Compound	Space group	Case	Theory	Remark	Result	observed
Hf4CuGaC2	P-6m2	neutral v_{Hf} defect (site 1 of 2), 32-atom host supercell, chemical potentials taken from the elemental phases	mBEEF	doubtful: it includes the strain energy of another functional's geometry	formation energy 5.27 eV	-
Pb4SnSe4Te(0 1 0)	Cm	d_slab = 8.7 Å	hybrid DFT (HSE06)	-	ionization potential 4.79 eV	-
Rh3Pt7	-	(100) film, about 14 Å thick ({110} on the underlying cubic axes), with Ru for the outermost Pt	DFT (r2SCAN)	-	calculated band gap 0.00 eV	-
Au2CuSn	R3m	Zn_{Au} defect (11-fold site), 12.5% Zn doping	TM	-	density of states within about 0.4 eV of the Fermi level 0.347 states/eV per atom	-
Pb4S3Se	P21/m	(100) surface, 7.9 Å film	MS2	doubtful: it includes the strain energy of another functional's geometry	surface energy 0.42 J/m²	-
Te2SeO7	-	V substituting for Te in a sheet, 1 in 8	DFT (r2SCAN)	-	substitution energy -3.88 eV	-
3R-copper indium oxide	-	Ag_{In} defect, 1 out of 7	MGGAC	-	net spin moment of the cell 1.999 μB; largest spin moment on one atom 0.492 μB	-
MoPtNi2(1 0 0)	I-4m2	d_slab = 7.3 Å	DFT (r2SCAN)	-	surface energy 2.72 J/m²	-
scandium sesquitelluride (Sc2Te3)	C2/m	-	r²SCANh+SOC	-	calculated widest gap near the Fermi level 0.429 eV; calculated gap between filled and empty levels 0.429 eV	-
Co2GaGe	Fm-3m	-	SevenNet-0 (machine-learned potential)	-	longitudinal speed of sound in a polycrystal 5.291 km/s; transverse speed of sound in a polycrystal 2.172 km/s; elastic Debye temperature 319.4 K	-
Hf2CrN3	Immm	(010) surface, 8.9 Å film	hybrid DFT (HSE06)	-	net magnetic moment 0.41 μB per atom	-
V4Cr3	Cm	(010) surface, 7.2 Å film	MS-PBEl	-	work function 3.79 eV	-
Nb4IrPd3Si4	Pm	Al_{Si} defect (site 4 of 4), 1 out of 8	DFT (r2SCAN)	-	substitution energy 0.61 eV	-
zinc orthosilicate (Zn2SiO4)	I-42m	(1 0 0) surface plane, d_slab = 4.7 Å	hybrid DFT (HSE06)	-	electron affinity 4.36 eV	-
BaAgCuSeS	C2/m	-	DFT-LDA	-	formation energy -0.94 eV per atom	-
MgZnGa	P-6m2	Li_{Zn} defect, 1 out of 12	DFT (r2SCAN)	-	lattice constant a 4.315 Å; lattice constant c 3.242 Å; change in volume per atom 0.102 %	-
YScAs2O8	I-4m2	neutral Y_{Sc} defect, 48-atom host supercell, chemical potentials taken from the elemental phases	MACE-MPA-0+D3(BJ) (machine-learned potential)	-	formation energy -0.97 eV	-
Co4PdNi	P-6m2	(11-20) surface, 3.8 Å film	DFT (r2SCAN)	-	work function 4.56 eV	-
Ag5Al3	P-4m2	Si_{Al} defect (next to 8 Ag and 4 Al), 1 out of 12	WC	doubtful: it includes the strain energy of another functional's geometry	substitution energy 0.83 eV	-
WMoS3Se	C2/m	nanosheet, 2 ML	r²SCAN+rVV10	-	calculated band gap 1.37 eV	-
CdZn4O5	I-4m2	Cu substituting for Cd, 1 in 5	DFT-LDA	-	calculated gap between filled and empty levels 0.000 eV	-
PNF2	Cmc21	-	PET-MAD-S 1.6+D3(BJ) (machine-learned potential)	-	shear modulus (Hill average) 7.96 GPa; Young's modulus (Hill average) 20.89 GPa; Poisson's ratio (Hill average) 0.312	-
Y3Zn2Al3	Cmcm	-	r²SCAN+D3(BJ)-ATM	-	density of states within about 0.4 eV of the Fermi level 0.625 states/eV per atom	-
baria (BaO)	P6_3/mmc	(10-10) surface plane, d_slab = 15.6 Å	vdW-DF2	-	electron affinity 2.01 eV	BaO (Fm-3m): electron affinity = 1 eV (single crystal, approximate value, optical)